First-principles data

CsYCdSe3 (Cmcm), at 600 K by r²SCAN+rVV10 → lattice contribution to the thermal conductivity parallel to a 1.0 W/m·K, phonon thermal conductivity along b 0.35 W/m·K, lattice part of the thermal conductivity along c 0.73 W/m·K
Mg2V2O7 (P-1), at 300 K by DFT-r2SCAN → lattice thermal conductivity 2.5 W/m·K, monoisotopic lattice thermal conductivity 2.5 W/m·K, κ_lat (grain size 100 nm) 2.2 W/m·K, phononic thermal diffusivity 1.0 mm²/s, volumetric heat capacity at constant volume 2.48 MJ/(m³ K), heat-capacity-weighted phonon–phonon linewidth in per cent of frequency 3.9
Ba2Fe3O8 (P-1), at 300 K by r²SCAN+U → lattice contribution to the thermal conductivity parallel to a 3.3 W/m·K, phonon thermal conductivity along b 3.6 W/m·K, lattice part of the thermal conductivity along c 2.6 W/m·K
Ba6PdS5 (C2/m), at 300 K by r²SCAN+rVV10 → lattice thermal conductivity 4.0 W/m·K, monoisotopic lattice thermal conductivity 4.0 W/m·K, κ_lat (grain size 100 nm) 2.2 W/m·K, phononic thermal diffusivity 3.3 mm²/s, volumetric heat capacity at constant volume 1.22 MJ/(m³ K), heat-capacity-weighted phonon–phonon linewidth in per cent of frequency 2.0
double perovskite Sr2YSbO6, at 600 K by DFT-r2SCAN → lattice thermal conductivity 1.9 W/m·K, monoisotopic lattice thermal conductivity 1.9 W/m·K, κ_lat (grain size 100 nm) 1.6 W/m·K, phononic thermal diffusivity 0.69 mm²/s, volumetric heat capacity at constant volume 2.77 MJ/(m³ K), heat-capacity-weighted phonon–phonon linewidth in per cent of frequency 5.6
LiCa2SiN3 (P21/c), at 600 K by DFT-r2SCAN → lattice contribution to the thermal conductivity parallel to a 1.8 W/m·K, phonon thermal conductivity along b 2.0 W/m·K, lattice part of the thermal conductivity along c 2.6 W/m·K
Na3GaB4O9 (P21/m), at 300 K by DFT-r2SCAN → lattice contribution to the thermal conductivity parallel to a 2.3 W/m·K, phonon thermal conductivity along b 3.4 W/m·K, lattice part of the thermal conductivity along c 3.6 W/m·K
TiRhSn (Cm), at 600 K by DFT-r2SCAN → lattice contribution to the thermal conductivity parallel to a 4.0 W/m·K, phonon thermal conductivity along b 4.5 W/m·K, lattice part of the thermal conductivity along c 3.1 W/m·K
monoclinic Ta6S, at 300 K by DFT-r2SCAN (remark: metallic, and in good metals electrons carry most of the heat; the lattice part leaves out scattering by electrons, so may be too high) → lattice contribution to the thermal conductivity parallel to a 6.9 W/m·K, phonon thermal conductivity along b 7.8 W/m·K, lattice part of the thermal conductivity along c 5.8 W/m·K
SrCaCuO3 (C2/m), at 600 K by DFT-r2SCAN → lattice thermal conductivity 3.3 W/m·K, monoisotopic lattice thermal conductivity 3.4 W/m·K, κ_lat (grain size 100 nm) 2.7 W/m·K, phononic thermal diffusivity 1.1 mm²/s, volumetric heat capacity at constant volume 2.95 MJ/(m³ K), heat-capacity-weighted phonon–phonon linewidth in per cent of frequency 5.1
NdYbS3 (Cmcm), at 600 K by DFT-r2SCAN → lattice contribution to the thermal conductivity parallel to a 1.9 W/m·K, phonon thermal conductivity along b 0.95 W/m·K, lattice part of the thermal conductivity along c 0.87 W/m·K
double half-Heusler Ti2Ni2InSb, at 600 K by DFT-r2SCAN → lattice thermal conductivity 6.8 W/m·K, monoisotopic lattice thermal conductivity 6.9 W/m·K, κ_lat (grain size 100 nm) 4.5 W/m·K, phononic thermal diffusivity 2.9 mm²/s, volumetric heat capacity at constant volume 2.37 MJ/(m³ K), heat-capacity-weighted phonon–phonon linewidth in per cent of frequency 1.4
nickel indium sulfide (Imma), at 300 K by DFT-r2SCAN → lattice thermal conductivity 7.3 W/m·K, monoisotopic lattice thermal conductivity 7.3 W/m·K, κ_lat (grain size 100 nm) 3.2 W/m·K, phononic thermal diffusivity 4.0 mm²/s, volumetric heat capacity at constant volume 1.81 MJ/(m³ K), heat-capacity-weighted phonon–phonon linewidth in per cent of frequency 1.8
BaGeP2 (I-42d), at 300 K by r²SCAN+rVV10 → lattice contribution to the thermal conductivity parallel to a 1.9 W/m·K, phonon thermal conductivity along b 1.9 W/m·K, lattice part of the thermal conductivity along c 1.2 W/m·K
VMoF6 (R-3), at 600 K by r²SCAN+U → lattice contribution to the thermal conductivity parallel to a 4.1 W/m·K, phonon thermal conductivity along b 4.1 W/m·K, lattice part of the thermal conductivity along c 5.8 W/m·K
strontium orthotellurate (P21/c), at 300 K by DFT-r2SCAN → lattice contribution to the thermal conductivity parallel to a 1.9 W/m·K, phonon thermal conductivity along b 2.0 W/m·K, lattice part of the thermal conductivity along c 2.1 W/m·K
Ca2Cr3O8 (P-1), at 300 K by r²SCAN+U → lattice thermal conductivity 10 W/m·K, monoisotopic lattice thermal conductivity 10 W/m·K, κ_lat (grain size 100 nm) 6.3 W/m·K, phononic thermal diffusivity 3.8 mm²/s, volumetric heat capacity at constant volume 2.63 MJ/(m³ K), heat-capacity-weighted phonon–phonon linewidth in per cent of frequency 1.6
Li3LaAs2 (P-3m1), at 300 K by DFT-r2SCAN → lattice contribution to the thermal conductivity parallel to a 3.5 W/m·K, phonon thermal conductivity along b 3.5 W/m·K, lattice part of the thermal conductivity along c 3.3 W/m·K
phosphorus (P-3m1), at 300 K by r²SCAN+rVV10 → lattice thermal conductivity 80 W/m·K, monoisotopic lattice thermal conductivity 80 W/m·K, κ_lat (grain size 100 nm) 34 W/m·K, phononic thermal diffusivity 49 mm²/s, volumetric heat capacity at constant volume 1.61 MJ/(m³ K), heat-capacity-weighted phonon–phonon linewidth in per cent of frequency 0.32 [lab value: P (cubic P4, I-43m): thermal conductivity = 0.235 W/(m K) (298 K)]
MoSi2-type OsAl2, at 600 K by DFT-r2SCAN → lattice thermal conductivity 11 W/m·K, monoisotopic lattice thermal conductivity 11 W/m·K, κ_lat (grain size 100 nm) 7.5 W/m·K, phononic thermal diffusivity 3.8 mm²/s, volumetric heat capacity at constant volume 2.88 MJ/(m³ K), heat-capacity-weighted phonon–phonon linewidth in per cent of frequency 1.7
Sr2PrSbO6 (P21/c), at 300 K by DFT-r2SCAN → lattice thermal conductivity 2.5 W/m·K, monoisotopic lattice thermal conductivity 2.5 W/m·K, κ_lat (grain size 100 nm) 2.0 W/m·K, phononic thermal diffusivity 1.1 mm²/s, volumetric heat capacity at constant volume 2.27 MJ/(m³ K), heat-capacity-weighted phonon–phonon linewidth in per cent of frequency 3.2
BaLa2O4 (Fd-3m), at 300 K by DFT-r2SCAN → lattice thermal conductivity 7.0 W/m·K, monoisotopic lattice thermal conductivity 7.1 W/m·K, κ_lat (grain size 100 nm) 3.8 W/m·K, phononic thermal diffusivity 4.0 mm²/s, volumetric heat capacity at constant volume 1.78 MJ/(m³ K), heat-capacity-weighted phonon–phonon linewidth in per cent of frequency 2.9
calcium zirconium sulfide (Pnma), at 600 K by DFT-r2SCAN → lattice thermal conductivity 1.4 W/m·K, monoisotopic lattice thermal conductivity 1.4 W/m·K, κ_lat (grain size 100 nm) 1.3 W/m·K, phononic thermal diffusivity 0.74 mm²/s, volumetric heat capacity at constant volume 1.94 MJ/(m³ K), heat-capacity-weighted phonon–phonon linewidth in per cent of frequency 4.7
Ba3ZrF10 (Cmcm), at 300 K by DFT-r2SCAN → lattice contribution to the thermal conductivity parallel to a 0.92 W/m·K, phonon thermal conductivity along b 0.74 W/m·K, lattice part of the thermal conductivity along c 1.2 W/m·K
Rb2NaRhF6 (Fm-3m), at 300 K by DFT-r2SCAN → lattice thermal conductivity 1.9 W/m·K, monoisotopic lattice thermal conductivity 1.9 W/m·K, κ_lat (grain size 100 nm) 1.6 W/m·K, phononic thermal diffusivity 0.80 mm²/s, volumetric heat capacity at constant volume 2.39 MJ/(m³ K), heat-capacity-weighted phonon–phonon linewidth in per cent of frequency 4.6
SrAg(SO4)2 (P-1), at 300 K by DFT-r2SCAN → lattice thermal conductivity 1.4 W/m·K, monoisotopic lattice thermal conductivity 1.4 W/m·K, κ_lat (grain size 100 nm) 1.3 W/m·K, phononic thermal diffusivity 0.63 mm²/s, volumetric heat capacity at constant volume 2.22 MJ/(m³ K), heat-capacity-weighted phonon–phonon linewidth in per cent of frequency 5.7
Mg(IO3)2 (P21), at 600 K by DFT-r2SCAN → lattice contribution to the thermal conductivity parallel to a 1.7 W/m·K, phonon thermal conductivity along b 0.95 W/m·K, lattice part of the thermal conductivity along c 1.6 W/m·K
CaMg2Ti2O7 (Cmc21), at 300 K by DFT-r2SCAN → lattice thermal conductivity 4.1 W/m·K, monoisotopic lattice thermal conductivity 4.1 W/m·K, κ_lat (grain size 100 nm) 3.3 W/m·K, phononic thermal diffusivity 1.4 mm²/s, volumetric heat capacity at constant volume 2.96 MJ/(m³ K), heat-capacity-weighted phonon–phonon linewidth in per cent of frequency 3.3
K2EuF6 (Immm), at 300 K by DFT-r2SCAN → lattice thermal conductivity 2.1 W/m·K, monoisotopic lattice thermal conductivity 2.2 W/m·K, κ_lat (grain size 100 nm) 1.7 W/m·K, phononic thermal diffusivity 0.95 mm²/s, volumetric heat capacity at constant volume 2.27 MJ/(m³ K), heat-capacity-weighted phonon–phonon linewidth in per cent of frequency 5.4
K2Na4Be2O5 (P42/mnm), at 600 K by DFT-r2SCAN → lattice thermal conductivity 1.8 W/m·K, monoisotopic lattice thermal conductivity 1.8 W/m·K, κ_lat (grain size 100 nm) 1.7 W/m·K, phononic thermal diffusivity 0.64 mm²/s, volumetric heat capacity at constant volume 2.85 MJ/(m³ K), heat-capacity-weighted phonon–phonon linewidth in per cent of frequency 7.8
Mg2ZnO3 (Cc), at 300 K by DFT-r2SCAN → lattice contribution to the thermal conductivity parallel to a 29 W/m·K, phonon thermal conductivity along b 24 W/m·K, lattice part of the thermal conductivity along c 31 W/m·K
AlRuO4 (P21/c), at 600 K by DFT-r2SCAN → lattice thermal conductivity 11 W/m·K, monoisotopic lattice thermal conductivity 11 W/m·K, κ_lat (grain size 100 nm) 8.1 W/m·K, phononic thermal diffusivity 3.0 mm²/s, volumetric heat capacity at constant volume 3.82 MJ/(m³ K), heat-capacity-weighted phonon–phonon linewidth in per cent of frequency 2.3